Calculated properties

r2SCAN+U predicts that Li2CoOF3 in P41 has a minimum Co–O interatomic distance of 1.77 Å and a minimum Li–F interatomic distance of 1.88 Å. r²SCAN predicts that Th₄CmO₁₀ in I4/mmm has a size of the spin moment μ_S per curium atom with spin-orbit interaction included of 5.68 Bohr magnetons.